DFT results

Li3Nd2SmTe6 [C2/m]
functional: r2SCAN+rVV10
distance to the next valence band: 0.08 eV

C16H10Cu3N7S3 [P1]
functional: r2SCAN+rVV10
distance to the next valence band: 0.02 eV

monoclinic Ba2HgO2Br2 [C2/m]
functional: r2SCAN+rVV10
distance to the next valence band: 0.00 eV

Sr5B4TeO14 [P4/mnc]
functional: DFT (r2SCAN)
distance to the next valence band: 0.00 eV

orthorhombic Ba2OTe [Cmcm]
functional: r2SCAN+rVV10
distance to the next valence band: 0.37 eV

orthorhombic K5GaO4 [Pmmn]
functional: DFT (r2SCAN)
distance to the next valence band: 0.00 eV

trigonal Ge2PoO6 [P-31m]
functional: DFT (r2SCAN)
distance to the next valence band: 1.07 eV

RbTlIBr [P4/mmm]
functional: r2SCAN+rVV10
distance to the next valence band: 1.08 eV

Mg2(PO4)Cl [Pna21]
functional: DFT (r2SCAN)
distance to the next valence band: 0.00 eV

monoclinic Ra2SrUO6 [P21/c]
functional: DFT (r2SCAN)
distance to the next valence band: 0.00 eV

monoclinic SrMg3GeN4 [Cm]
functional: DFT (r2SCAN)
distance to the next valence band: 0.21 eV

triclinic C22H18 [P-1]
functional: r2SCAN+rVV10
distance to the next valence band: 0.73 eV

monoclinic C9H6BrNO2 [P21/c]
functional: r2SCAN+rVV10
distance to the next valence band: 0.00 eV

monoclinic YS2 [C2/m]
functional: DFT (r2SCAN)
distance to the next valence band: 0.00 eV

rhombohedral TlYTe2 [R-3m]
functional: r2SCAN+rVV10
distance to the next valence band: 0.93 eV

orthorhombic Ba(OCN)I [Pnma]
functional: DFT (r2SCAN)
distance to the next valence band: 0.00 eV

RbLiAc2O4 [Cmcm]
functional: DFT (r2SCAN)
distance to the next valence band: 0.00 eV

rhombohedral MgAl2Te4 [R-3m]
functional: r2SCAN+rVV10
distance to the next valence band: 0.00 eV

triclinic TlC6OF5 [P-1]
functional: r2SCAN+rVV10
distance to the next valence band: 0.06 eV

monoclinic Rb2ZrMo3O12 [C2/c]
functional: DFT (r2SCAN)
distance to the next valence band: 0.00 eV

Tl3LaO6 [P21/m]
functional: DFT (r2SCAN)
distance to the next valence band: 0.00 eV

tetragonal In2HfBr5Cl [I4mm]
functional: r2SCAN+rVV10
distance to the next valence band: 0.23 eV

monoclinic CaBO2(OH) [P21]
functional: DFT (r2SCAN)
distance to the next valence band: 0.46 eV

tetragonal RaIn2Te4 [I422]
functional: r2SCAN+rVV10
distance to the next valence band: 0.00 eV